First-principles data

Si1 Sn1 (P6₃mc, hexagonal); r²SCAN (remark: doubtful: it includes the strain energy of another functional's geometry); formation energy 0.2 eV/atom